First-principles data

According to r2SCAN+rVV10, rhombohedral RbNa2TlBr6 [R3, #146] has an effective mass of electrons of 1.20 m0.